| compound | case | functional | remark | result |
|---|---|---|---|---|
| amorphous HfO2 with 6.7 OH per nm² | reaction OH* + HCOOH → O2CH* + H2O, 1.19 nm² cell, gas at 10 Pa | transition-state theory on r2SCAN+rVV10 | this method missed its lab check on sticking probabilities; an upper limit; no saddle was found; one patch of a glass that a learned potential made | base-10 logarithm of the reactive sticking coefficient, 250 °C 0.0 |
| vapor-phase conversion of Ru(CO)3 into Ru(NH2)2(CO)3 via N2H4 oxidative addition | - | transition-state theory with Eckart tunneling on ωB97M-V//ωB97X-D3(BJ) | this method missed its lab check on rates; spin-contaminated; a lower saddle may exist; may be far slower at low pressure | common logarithm of the high-pressure limiting rate coefficient in cm³ molecule⁻¹ s⁻¹ at 100 °C -15.7; common logarithm of the high-pressure limiting rate coefficient in cm³ molecule⁻¹ s⁻¹ at 200 °C -15.5; common logarithm of the high-pressure limiting rate coefficient in cm³ molecule⁻¹ s⁻¹ at 300 °C -15.4; common logarithm of the high-pressure limiting rate coefficient in cm³ molecule⁻¹ s⁻¹ at 400 °C -15.2 |